Calculated properties

Crystal; Space group; Method; Remark; Highest Γ-point phonon frequency [1/cm]
Li2ClBr; R-3m; PBE; without LO-TO splitting; 369
GaYSb2; P3m1; PBE; without LO-TO splitting; 185
SrHfSb2S2; P4mm; PET-OMat-S (machine-learned potential); without LO-TO splitting; 274
Bi2S3; R-3m; PBE+D3(BJ); without LO-TO splitting; 264